Calculated properties

Within PBE0-D3(BJ)//ωB97X-D3(BJ), the gas-phase silylation ScCp3 + SiH4 → Sc(SiH3)Cp2 + CpH (remark: not checked against measurements) is found to have a reaction enthalpy at 298 K of 88.3 kJ/mol.
Within rev-vdW-DF2//PBE0-D3(BJ), the gas-phase reaction Rh2Cl2(CO)4 → Rh2Cl2(CO)3 + CO (remark: not checked against measurements) is found to have a reaction enthalpy at 298 K of 224.7 kJ/mol.
the gas-phase reaction Co(EtCp)2 → Co(EtCp) + EtCp was studied in optB88-vdW//PBE0-D3(BJ) (remark: not checked against measurements; a ground state's spin is unsure), where its reaction enthalpy at 298 K equals 396.9 kJ/mol.
the gas-phase reaction InEt3 + HF → InEt2F + C2H6 was studied in ωB97M(2)//PBE0-D3(BJ) (remark: not checked against measurements), where its reaction enthalpy at 298 K equals -126.6 kJ/mol.
Within ωB97M-V//PBE0-D3(BJ), the gas-phase reaction TaCl4(StBu) → TaCl4(SH) + Me2C=CH2 (remark: not checked against measurements) is found to have a reaction enthalpy at 298 K of 68.1 kJ/mol, a Gibbs energy of reaction at 298 K and 1 bar of 13 kJ/mol, a Gibbs energy of reaction at 500 K and 1 bar of -27 kJ/mol and a Gibbs energy of reaction at 700 K and 1 bar of -65 kJ/mol.
Within ωB97M(2)//PBE0-D3(BJ), the gas-phase reaction Ir(hfac)(C2H4)2 + NH3 → Ir(NH2)(C2H4)2 + Hhfac (hfac: hexafluoroacetylacetonato) (remark: not checked against measurements) is found to have a reaction enthalpy at 298 K of 193.1 kJ/mol.
the gas-phase reaction Al(CH2CHCH2)(CH3)2 → Al(CH2CHCH)(CH3) + CH4 was studied in ωB97M-V//PBE0-D3(BJ) (remark: not checked against measurements), where its reaction enthalpy at 298 K equals 87.7 kJ/mol.
the gas-phase reaction PbH2 → Pb + H2 was studied in ωB97M-V//PBE0-D3(BJ) (remark: not checked against measurements; spin-orbit coupling is treated only roughly), where its reaction enthalpy at 298 K equals -40.9 kJ/mol, its Gibbs energy of reaction at 298 K and 1 bar equals -61 kJ/mol, its Gibbs energy of reaction at 500 K and 1 bar equals -76 kJ/mol and its Gibbs energy of reaction at 700 K and 1 bar equals -91 kJ/mol.
Within ωB97M(2)//PBE0-D3(BJ), the gas-phase reaction Y(Me-amd)3 + H2O → Y(OH)(Me-amd)2 + HMe-amd (Me-amd: N,N'-dimethylacetamidinato) (remark: not checked against measurements) is found to have a reaction enthalpy at 298 K of 18.5 kJ/mol.
Within ωB97M-V//ωB97X-D3(BJ), the gas-phase ligand-exchange reaction AlCl3 + Al(C2H5)3 → Al(C2H5)Cl2 + Al(C2H5)2Cl (remark: not checked against measurements) is found to have a reaction enthalpy at 298 K of -39.1 kJ/mol, a Gibbs energy of reaction at 100 °C and 1 bar of -45.2 kJ/mol, a Gibbs energy of reaction at 200 °C and 1 bar of -46.8 kJ/mol, a Gibbs energy of reaction at 300 °C and 1 bar of -48.4 kJ/mol and a Gibbs energy of reaction at 400 °C and 1 bar of -50.1 kJ/mol.
the gas-phase oxygen transfer Ru(PhEt) + N2O → RuO(PhEt) + N2 (PhEt: ethylbenzene) was studied in ωB97M-V//ωB97X-D3(BJ) (ωB97X-V for some structures) (remark: this method missed its lab check on transition metals' reaction enthalpies), where its reaction enthalpy at 298 K equals -338.8 kJ/mol, its Gibbs energy of reaction at 100 °C and 1 bar equals -333.6 kJ/mol, its Gibbs energy of reaction at 200 °C and 1 bar equals -331.9 kJ/mol, its Gibbs energy of reaction at 300 °C and 1 bar equals -330.2 kJ/mol and its Gibbs energy of reaction at 400 °C and 1 bar equals -328.5 kJ/mol.
Within ωB97M-V//ωB97X-D3(BJ), the gas-phase metathesis [NiCl2(tmeda)] + BH3 → [NiHCl(tmeda)] + BH2Cl (tmeda: tetramethylethylenediamine) (remark: not checked against measurements; a ground state's spin is unsure) is found to have a reaction enthalpy at 298 K of 69.6 kJ/mol, a Gibbs energy of reaction at 100 °C and 1 bar of 60.8 kJ/mol, a Gibbs energy of reaction at 200 °C and 1 bar of 58.4 kJ/mol, a Gibbs energy of reaction at 300 °C and 1 bar of 56.0 kJ/mol and a Gibbs energy of reaction at 400 °C and 1 bar of 53.6 kJ/mol.
the gas-phase reaction ZrF3 → ZrF2 + F was studied in RPBE//PBE0-D3(BJ) (remark: not checked against measurements; a ground state's spin is unsure), where its reaction enthalpy at 298 K equals 661.0 kJ/mol.
Within r²SCAN+rVV10//PBE0-D3(BJ), the gas-phase reaction Ru(PhEt)(chd) → Ru(chd) + PhEt (PhEt: ethylbenzene, chd: 1,3-cyclohexadiene) (remark: not checked against measurements) is found to have a reaction enthalpy at 298 K of 323.1 kJ/mol.
the gas-phase reaction Hf(N(CH3)2)4 → Hf(N(CH3)2)3(CH3N) + CH3 was studied in ωB97M-V//PBE0-D3(BJ) (remark: not checked against measurements), where its reaction enthalpy at 298 K equals 348.3 kJ/mol.
the gas-phase reaction Mo(OEt)6 → Mo(OH)(OEt)5 + C2H4 was studied in ωB97M-V//PBE0-D3(BJ) (remark: not checked against measurements), where its reaction enthalpy at 298 K equals 75.1 kJ/mol, its Gibbs energy of reaction at 298 K and 1 bar equals 21 kJ/mol, its Gibbs energy of reaction at 500 K and 1 bar equals -16 kJ/mol and its Gibbs energy of reaction at 700 K and 1 bar equals -54 kJ/mol.
the gas-phase ligand exchange Zn(CH3)2 + SiH2Cl2 → Zn(CH3)Cl + SiH2ClCH3 was studied in PW6B95-D3(BJ)//ωB97X-D3(BJ) (remark: not checked against measurements), where its reaction enthalpy at 298 K equals -71.2 kJ/mol.
Within r²SCAN-D4//PBE0-D3(BJ), the gas-phase reaction Mg(NHMe)2 → MgH(NHMe) + HN=CH2 (remark: not checked against measurements) is found to have a reaction enthalpy at 298 K of 154.0 kJ/mol.
Within r²SCAN-D4//ωB97X-D3(BJ), the gas-phase ligand exchange SiCl4 + Si2H6 → SiHCl3 + SiH3SiH2Cl (remark: not checked against measurements) is found to have a reaction enthalpy at 298 K of 3.4 kJ/mol.
the gas-phase ligand-exchange reaction ReCl5 + AlH3 → ReHCl4 + AlH2Cl was studied in ωB97M-V//ωB97X-D3(BJ) (remark: not checked against measurements; strong spin-orbit coupling is left out), where its reaction enthalpy at 298 K equals -108.5 kJ/mol, its Gibbs energy of reaction at 100 °C and 1 bar equals -120.5 kJ/mol, its Gibbs energy of reaction at 200 °C and 1 bar equals -123.6 kJ/mol, its Gibbs energy of reaction at 300 °C and 1 bar equals -126.6 kJ/mol and its Gibbs energy of reaction at 400 °C and 1 bar equals -129.5 kJ/mol.
the gas-phase reaction Rh(EtCp)(CO)2 → Rh(CO)2 + EtCp was studied in rev-vdW-DF2//PBE0-D3(BJ) (remark: not checked against measurements), where its reaction enthalpy at 298 K equals 360.1 kJ/mol.
the gas-phase silylation reaction Ta(CH3)3Cl2 + SiH4 → Ta(SiH3)(CH3)3Cl + HCl was studied in ωB97M-V//ωB97X-D3(BJ) (remark: not checked against measurements), where its reaction enthalpy at 298 K equals 177.2 kJ/mol, its Gibbs energy of reaction at 100 °C and 1 bar equals 174.6 kJ/mol, its Gibbs energy of reaction at 200 °C and 1 bar equals 172.8 kJ/mol, its Gibbs energy of reaction at 300 °C and 1 bar equals 170.5 kJ/mol and its Gibbs energy of reaction at 400 °C and 1 bar equals 168.0 kJ/mol.
the gas-phase reaction BH2OCH(CH2N(CH3)2)(CH3) → CH3N(CH3)CH2CHCH2 + BH2OH was studied in CCSD(T)//PBE0-D3(BJ) (remark: not checked against measurements), where its reaction enthalpy at 298 K equals 112.7 kJ/mol.
Within r²SCAN-D4//PBE0-D3(BJ), the gas-phase reaction CH2CHCHCHCCH → CHCCHCHCCH + H2 (remark: not checked against measurements) is found to have a reaction enthalpy at 298 K of 192.5 kJ/mol.
Within PBE0-D3(BJ), the gas-phase reaction InF3 + H2S → InF2(SH) + HF (remark: not checked against measurements) is found to have a reaction enthalpy at 298 K of -55.7 kJ/mol and a reaction entropy at 298 K and 1 bar of 2 J/(mol K).
the gas-phase reaction TaH3Cp2 → TaHCp2 + H2 was studied in optB88-vdW//PBE0-D3(BJ) (remark: not checked against measurements), where its reaction enthalpy at 298 K equals 128.7 kJ/mol.
Within r²SCAN-D4//PBE0-D3(BJ), the gas-phase reaction Nb(CH3O)5 → NbO(CH3O)4 + CH3 (remark: not checked against measurements) is found to have a reaction enthalpy at 298 K of 324.0 kJ/mol.
Within ωB97M-V//ωB97X-D3(BJ), the abstraction reaction GeH4 + OH → GeH3 + H2O in the gas phase is found to have a reaction enthalpy at 298 K of -134.9 kJ/mol, a Gibbs energy of reaction at 100 °C and 1 bar of -141.5 kJ/mol, a Gibbs energy of reaction at 200 °C and 1 bar of -143.3 kJ/mol, a Gibbs energy of reaction at 300 °C and 1 bar of -144.9 kJ/mol and a Gibbs energy of reaction at 400 °C and 1 bar of -146.5 kJ/mol.
the gas-phase reaction Pt(CH2CHCH2)2 → Pt + CH2CHCH2CH2CHCH2 was studied in optB88-vdW//PBE0-D3(BJ) (remark: not checked against measurements; spin-orbit coupling is treated only roughly; a ground state's spin is unsure), where its reaction enthalpy at 298 K equals 371.3 kJ/mol.
the gas-phase reaction Ge(OMe)4 + H2S → Ge(OMe)3(SH) + MeOH was studied in PBE0-D3(BJ) (remark: not checked against measurements), where its reaction enthalpy at 298 K equals -14.7 kJ/mol and its reaction entropy at 298 K and 1 bar equals 24 J/(mol K).
Within CCSD(T)//ωB97X-D3(BJ), the gas-phase ligand exchange ScCl3 + AlH3 → ScHCl2 + AlH2Cl (remark: not checked against measurements) is found to have a reaction enthalpy at 298 K of 60.2 kJ/mol.
the gas-phase reaction B(iBu)Cl2 → BHCl2 + Me2C=CH2 was studied in PBE0-D3(BJ) (remark: not checked against measurements), where its reaction enthalpy at 298 K equals 135.0 kJ/mol and its reaction entropy at 298 K and 1 bar equals 162 J/(mol K).